Calculated properties

Crystal, Space group, Case, Method, Remark, Result
ruthenium aluminide, "Pm-3m, no. 221", point defect Fe_Ru, optB86b-vdW on r2SCAN geometries, not checked against measurements, "defect formation energy of dissolved Fe, chemical potentials fixed by bulk Fe and bulk Ru 0.58 eV"
the aqueous cleavage of the Hf-O bond of Hf(OH)3-OHf(OH)3 (a cluster model of HfO2) by F⁻, -, "1 further explicit water, etchant at 1 mol/L, a path on which the metal first binds the new group", r2SCAN-D4/SMD//B3LYP-D4, "this method missed its lab check; includes the metal's uptake of water; the metal may hold too few waters; with so few waters the separated reactants lie too high, so the etchant seems too reactive; forms with a further bridge, which can be much lower, were left out", "ΔG of the reactant complex vs. separated reactants (25 °C) -44.3 kJ mol⁻¹; Gibbs free energy change at 25 °C from the separated reactants to transition state 1 (Hf-F bond-forming step) -39.0 kJ mol⁻¹; ΔG for forming the first intermediate, with the bond unbroken and a new non-water ligand on the metal, from the separate reactants at 25 °C -106.1 kJ mol⁻¹; relative Gibbs energy of TS2 (hydrogen transfer, 25 °C, separated reactants as zero) -55.1 kJ mol⁻¹; Gibbs energy of the 2nd intermediate with respect to the infinitely separated reactants at 25 °C (bond retained, new group other than water coordinated to the metal) -104.8 kJ mol⁻¹; relative Gibbs energy of TS3 (Hf-O scission, 25 °C, separated reactants = 0) -46.0 kJ mol⁻¹"
gaseous Rh(OMe)⁻, -, "doublet, anion of: methoxorhodium", ωB97M-V//ωB97X-D3(BJ), a ground state's spin is unsure; spin-contaminated, electronic energy of the S = 3/2 state relative to the S = 1/2 state 0.08 eV
"Hf0.5Zr0.5O2:Sc (Pca2₁, 6.25% cation-site substitution, 1.56% of O sites vacant for charge balance)", -, "(111) film at +2% biaxial strain, one quasi-random Hf15Zr15Sc2O63 cell, uniform polarization reversal with the polar and spacer layers swapping roles", r2SCAN+rVV10, this method missed its lab check; real films switch at far lower fields, "forward intrinsic coercive field (maximum-slope estimate from the switching path) 8.2 MV/cm; theoretical intrinsic coercivity from the steepest slope of the polarization-reversal path, backward 8.4 MV/cm"